Calculated properties

CuPtF6 [P-1] by r2SCAN => largest single-site spin moment (m_max) 0.782 μB
Zn2CuP2O8 [No. 2] by TASK => largest single-site spin moment (m_max) 0.682 μB
Ga5In3P7As [No. 25], neutral point defect In_P (site 1 of 7), 32-atom cell by LDA => largest single-site spin moment (m_max) 0.000 μB
orthorhombic BeSiN2, point defect W_Si, 1 in 16 by r2SCAN (remark: doubtful: two programs disagree under PBEsol) => largest single-site spin moment (m_max) 0.921 μB
Ba3Tb2O5Cl2 [I4/mmm] by PBEsol => largest single-site spin moment (m_max) 5.760 μB
MgSc2MoO6 [R3] by PBEsol => largest single-site spin moment (m_max) 1.113 μB
FeNa3F6 [No. 14] by r2SCAN+rVV10 => largest single-site spin moment (m_max) 4.169 μB
Ba5Nb4O15 [P-3m1], Ru substituting for Nb (6-fold site), 1 in 4 by r2SCAN (remark: doubtful) => largest single-site spin moment (m_max) 1.682 μB
(110)-oriented fluorite NpO2 surface, 9.4 Å film by PBEsol+U => largest single-site spin moment (m_max) 3.101 μB
MgMnBi2S4Br2 [C2/m] by r2SCAN+rVV10 (remark: not the ground state) => largest single-site spin moment (m_max) 4.473 μB
2H-SiC, point defect Se_C, 1 in 36 by LDA => largest single-site spin moment (m_max) 0.000 μB
(110)-oriented MnHf3N surface [No. 63], 9.3 Å film by HSE06 => largest single-site spin moment (m_max) 4.403 μB